DFT (PBEsol) run on ordered Mg0.5Cd0.5O (R-3m, no. 166), biaxial ε_∥ = +2%, (0001) plane finished: energy relative to the unstrained cell = 6.937 meV/atom, mean in-plane stress, positive in tension = 5.019 GPa
DFT (PBEsol) run on S2SeSr3 (P-3m1, no. 164) finished: volume = 28 Å³/atom
PET-MAD-S 1.6 (machine-learned potential) run on AsO2SbSc2Zn2 (P4mm, no. 99) finished: lowest optical phonon at the zone centre (negative if imaginary) = 36.30 cm⁻¹
r2SCAN meta-GGA run on AlCoNi2 (R-3m, no. 166) finished: density of states within about 0.2 eV of the Fermi level = 0.825 states/eV per atom, mean Fermi velocity = 3.225 10⁵ m/s, spin polarisation near the Fermi level = -59.61 %, largest spin moment on one atom = 2.007 μB
r2SCAN meta-GGA run on AlGeNi (F-43m, no. 216) finished: resistivity at 300 K = 7 μΩ cm
HSE06 hybrid DFT run on Al2Mn (P6/mmm, no. 191) (remark: not the ground state) finished: calculated band gap = 0.0 eV
r2SCAN meta-GGA run on Ba2Cd3MgSb4 (C222, no. 21) finished: highest zone-centre vibration of the computed cell = 226.7 cm⁻¹, energy of mixing from BaMg2Sb2 and BaCd2Sb2 in the I4/mmm structure = -4.698 meV/atom
HSE06 hybrid DFT run on Al3Rh2Ta (P4/mmm, no. 123) finished: volume = 14 Å³/atom
DFT (PBEsol) run on Mg5S3SeTe (Imm2, no. 44), [100], [010] shear strain component = +2.25% finished: static dielectric constant = 7
DFT (PBEsol) run on AgAs4Ba4Li3 (Imm2, no. 44) (remark: doubtful) finished: electron effective mass = 0.36 m_e
r2SCAN meta-GGA run on Sc3Se2Te2 (C2/m, no. 12) finished: density of states within about 0.2 eV of the Fermi level = 0.412 states/eV per atom
r2SCAN+D3(BJ) run on BaBi2O4 (C2/m, no. 12), under an applied pressure of 4.5 GPa finished: volume = 17 Å³/atom
DFT (PBEsol) run on ScSnTe (P4/nmm, no. 129), under an applied pressure of 4 GPa finished: lowest optical phonon at the zone centre (negative if imaginary) = 51.30 cm⁻¹
DFT (PBEsol) run on BaCsF3 (R3c, no. 161) finished: static dielectric constant = 9
DFT (PBEsol) run on CaClLiSe (R3m, no. 160) finished: bulk modulus = 22 GPa
r2SCAN meta-GGA run on Cs4TlBr5 (I4) finished: formation energy = -1.9 eV/atom